SiGeO4 [P1] (at 4 GPa) was studied in DD-PBE0+SOC, where its calculated minimum direct band gap equals 8.629 eV.
MgZnCd2Te4 [Cm] (-1.5% biaxial strain in the (010) plane) was studied in GW (G0W0@r2SCAN), where its calculated minimum direct band gap equals 2.228 eV.
Within HSE06+D3(BJ), TiPtS3Se [P3m1] (+1.6% biaxial strain in the (0001) plane) is found to have a calculated minimum direct band gap of 0.568 eV.
Within r²SCAN, Ag₂ZnGeS₄ [Pc] is found to have a calculated minimum direct band gap of 1.577 eV. In experiments on Ag2ZnGeS4 (tetragonal, I-42m), the band gap is 2.5 eV.